Calculated properties

According to RPBE at r2SCAN's lattice, a v_O-F_O pair in B4 zinc(II) oxide (charge state +1, Cs symmetry) has an interatomic distance d_F–Zn from the defect F, averaged over 3 adjacent Zn atoms of 2.150 Å.